Computed values

LDA gives SnGe (P63mc) a cell volume per atom of 27.6 Å³ per atom.